Simulation summary

DFT-HSE06 run on GdAu6Si2 (P4/mmm) finished: volume = 18.1 Å³ per atom
r2SCAN+D3(BJ) run on C6H3Cl2NO2 (P21/m, no. 11) finished: shortest distance from O to its first shell of neighbours = 1.225 Å, longest distance from O to its first shell of neighbours = 1.225 Å
DFT-r2SCAN run on 1T-PdSe2 (P-3m1) finished: lattice constant a = 3.758 Å, lattice constant c = 5.032 Å, density = 7.133 g/cm³, mean distance to the nearest neighbour = 2.527 Å, shortest distance from Se to its first shell of neighbours = 2.527 Å, longest distance from Se to its first shell of neighbours = 2.527 Å [experimental value: PdSe2 (distorted pyrite-type orthorhombic, Pbca): density = 6.77 g/cm³]
EAM (force field) run on Ta7Co6 (R-3m), at 6 GPa finished: volume = 14.1 Å³ per atom
HSE06+D3(BJ) run on NbW3Se6Te2 (P-6m2), -0.8% uniaxial strain along [1-100] finished: theoretical band gap = 0.00 eV
PET-OMat-S (machine-learned potential) run on La3Zn4Sn2 (C2/m) finished: lowest optical phonon at the zone centre (negative if imaginary) = 19.45 cm⁻¹
DFT-PBEsol run on V4MnRu (P4/mmm, no. 123) finished: volume = 12.4 Å³ per atom
HSE06+D3 run on Hf2SnSSe5 (P3m1, no. 156), +2% (0001) biaxial strain finished: theoretical smallest direct gap = 1.903 eV, hole mass (harmonic mean over directions) = 0.306 m_e, energy relative to the unstrained cell = 9.087 meV/atom, mean in-plane stress, positive in tension = 2.672 GPa